{"compound": "As at the Σ3 symmetric tilt boundary with (111) boundary plane and [1-10] tilt axis in fcc Cu", "system": "A = 0.66 nm² per solute", "method": "PBEsol", "remark": "only its sign in r2SCAN was checked against measurements", "Rice-Wang strengthening energy per solute atom (positive = strengthening, negative = embrittling), solute in its most stable site on either fracture surface [eV]": -1.18}
{"compound": "Au at the bcc Mo Σ13 (510)[001] symmetric tilt boundary", "system": "A = 0.76 nm² per solute", "method": "RPBE", "remark": "only its sign in r2SCAN was checked against measurements", "Rice-Wang strengthening energy per solute atom (positive = strengthening, negative = embrittling), solute in its most stable site on either fracture surface [eV]": -1.31}
{"compound": "Cr at the (21-31) twin boundary in hcp Ru", "system": "one solute atom per 0.93 nm²", "method": "RPBE", "remark": "only its sign in r2SCAN was checked against measurements", "ΔW_sep per solute atom (Rice-Wang), as-cleaved solute site, negative for embrittlement [eV]": 0.23}